First-principles data

Compound & Symmetry & System & Method & Remark & Result \\
\hline
SnGe & P63mc & (10-10) surface, 15.0 Å film, hydrogen-capped & PBEsol & - & CBM depth below vacuum 4.21 eV \\
tetragonal W4Nb5 & I4/mmm, No. 139 & - & SevenNet-l3i5 (machine-learned potential) & without LO-TO splitting & highest-frequency Γ mode without LO–TO splitting 187 1/cm \\
TiRhCoZn & F-43m & (110) surface, 8.3 Å film & PBEsol & - & computed band gap 0.00 eV \\
Ta2Co5NiAl4 & I4/mmm & - & PBEsol & - & computed band gap 0.00 eV \\
(100) tetragonal Pd4RhFe4 surface & I4/mmm, No. 139 & thickness t = 7.9 Å & BLYP & doubtful: it includes the strain energy of another functional's geometry & surface formation energy 1.30 J/m2 \\
Sn2CdO2Br2 & - & N at the O position in a sheet, x_N = 16.7% & HSE06 & doubtful & CBM depth below vacuum 5.26 eV \\
triclinic PdNiCo2Fe & P-1, No. 2 & - & PET-OMat-S (machine-learned potential) & - & shear sound speed (polycrystalline) 2.687 km/s; Debye temperature derived from elastic moduli 390.7 K \\
tetragonal AuPt2Sc3 & P4/mmm, No. 123 & - & HSE06 & doubtful: the average over energy may be far from the value at the Fermi level itself, and can even change the other way & DOS within ~0.4 eV of E_F 0.444 states/eV per atom \\
(10-11) trigonal AlMo2 surface & P-3m1, No. 164 & thickness t = 8.8 Å & HSE06 & - & vacuum work function 3.87 eV \\
triclinic B24AuSi7 & P1, No. 1 & long dopant–dopant distance & HSE06 & - & computed largest energy gap near the Fermi level 0.374 eV; computed energy separation between the highest filled and lowest empty states 0.159 eV \\
(11-20) rhombohedral AuPd2V surface & R3m, No. 160 & thickness t = 8.3 Å & HSE06 & - & DOS within ~0.2 eV of E_F 0.500 states/eV per atom \\
tetragonal Zr2HfC3 & I4/mmm, No. 139 & B at the C position (next to 4 Hf and 2 Zr), 1 out of 15 & HSE06 & doubtful: it includes the strain energy of another functional's geometry & substitution energy E_sub 1.41 eV \\
(0001) rhombohedral Al4Co2Ir surface & R-3m, No. 166 & thickness t = 6.5 Å & rev-vdW-DF2 & - & DOS within ~0.2 eV of E_F 0.621 states/eV per atom \\
Zn3Sn2O7 & Cmc21 & Cd substituting for Zn (site 2 of 2), 1 in 12 & DSH & - & computed largest energy gap near the Fermi level 3.979 eV; computed energy separation between the highest filled and lowest empty states 3.979 eV \\
monoclinic CdV2Br6 & C2/m, No. 12 & - & r²SCAN+D3(BJ) & - & electron effective mass 0.45 m_e \\
(110) tetragonal VTi2CN2 surface & I4/mmm, No. 139 & thickness t = 8.3 Å & HISS & - & DOS within ~0.2 eV of E_F 0.306 states/eV per atom \\